Computed values

Hf₄AlC₃ in #194 by SCAN → density of states N(E) averaged over approximately E_F ± 0.4 eV 0.200 states/eV per atom
MgLa₃Ce₃Sn in #115 by DFT-PBEsol → theoretical density 7.173 g/cm^3, nearest-neighbor distance averaged over all atoms 3.401 Å, lattice constant a 4.865 Å, cell parameter along the c axis 9.587 Å, average distance from La to its 12 nearest neighbors 3.429 Å, average distance from Ce to its 12 nearest neighbors 3.417 Å
Zr2TiCN2 in P3m1, Hf substituting for Zr (next to 3 C and 3 N), 1 in 8 by PET-OMat-S (machine-learned potential) → ΔE_sub -0.1 eV
BaMg2AuZn in I4mm, neutral Ba-on-Mg antisite, 25-atom cell by DFT-PBEsol → density of states N(E) averaged over approximately E_F ± 0.4 eV 0.648 states/eV per atom